Simulation summary

MgCu2SiSeTe3 [Cm], +1.5% biaxial strain in the (001) plane by DFT (PBEsol) → volume 25.9 Å³ per atom